Calculated properties

[DFT (r2SCAN)] ScAl3 (Pm-3m), off-center S on the Sc site (remark: not checked against measurements): formation energy relative to that of S's most stable site (extreme Al-rich limit, where a native defect costs no energy) = 0.00 eV, formation energy relative to that of S's most stable site (extreme Sc-rich limit, where a native defect costs no energy) = 2.98 eV, formation energy relative to that of S's most stable site (chemical potentials midway between their two extremes) = 1.25 eV
[DFT (PBEsol)] CoSi2 (Fm-3m), sulfur on the silicon site (S_Si) (remark: not checked against measurements): formation energy relative to that of S's most stable site (extreme Co-rich limit, where a native defect costs no energy) = 0.00 eV, formation energy relative to that of S's most stable site (extreme Si-rich limit, where a native defect costs no energy) = 0.72 eV, formation energy relative to that of S's most stable site (chemical potentials midway between their two extremes) = 0.08 eV
[DFT (r2SCAN)] MoSi2 (I4/mmm), interstitial sulfur atom (S_i) (remark: not checked against measurements; a host atom left its site as it relaxed; may not be converged with the cell's size): formation energy relative to that of S's most stable site (extreme Mo-rich limit, where a native defect costs no energy) = 6.52 eV, formation energy relative to that of S's most stable site (extreme Si-rich limit, where a native defect costs no energy) = 4.70 eV, formation energy relative to that of S's most stable site (chemical potentials midway between their two extremes) = 5.04 eV
[RPBE] Ir (Fm-3m), interstitial sulfur atom (S_i) (remark: not checked against measurements): formation energy relative to that of S's most stable site = 2.30 eV
[DFT (r2SCAN)] Rh (Fm-3m), interstitial sulfur atom (S_i) (remark: not checked against measurements): formation energy relative to that of S's most stable site = 0.80 eV
[DFT (r2SCAN)] Ag (Fm-3m), interstitial sulfur atom (S_i) (remark: not checked against measurements): formation energy relative to that of S's most stable site = 1.38 eV
[DFT (PBEsol)] Al (Fm-3m), interstitial sulfur atom (S_i) (remark: not checked against measurements; may not be converged with the cell's size): formation energy relative to that of S's most stable site = 1.00 eV
[DFT (r2SCAN)] Ru (P6_3/mmc), substitutional sulfur (S_Ru) (remark: not checked against measurements): formation energy relative to that of S's most stable site = 0.00 eV
[DFT (PBEsol)] NiSi (Pnma), interstitial sulfur atom (S_i) (remark: not checked against measurements; a host atom left its site as it relaxed): formation energy relative to that of S's most stable site (extreme Ni-rich limit, where a native defect costs no energy) = 3.40 eV, formation energy relative to that of S's most stable site (extreme Si-rich limit, where a native defect costs no energy) = 1.84 eV, formation energy relative to that of S's most stable site (chemical potentials midway between their two extremes) = 2.36 eV
[DFT (PBEsol)] Al2Cu (I4/mcm), sulfur on the copper site (S_Cu) (remark: not checked against measurements): formation energy relative to that of S's most stable site (extreme Cu-rich limit, where a native defect costs no energy) = 1.33 eV, formation energy relative to that of S's most stable site (extreme Al-rich limit, where a native defect costs no energy) = 0.14 eV, formation energy relative to that of S's most stable site (chemical potentials midway between their two extremes) = 0.67 eV
[DFT (PBEsol)] Ta (Im-3m), interstitial sulfur atom (S_i) (remark: not checked against measurements): formation energy relative to that of S's most stable site = 0.00 eV
[RPBE] AlNi (Pm-3m), sulfur on the nickel site (S_Ni) (remark: not checked against measurements): formation energy relative to that of S's most stable site (extreme Ni-rich limit, where a native defect costs no energy) = 0.90 eV, formation energy relative to that of S's most stable site (extreme Al-rich limit, where a native defect costs no energy) = 0.00 eV, formation energy relative to that of S's most stable site (chemical potentials midway between their two extremes) = 0.00 eV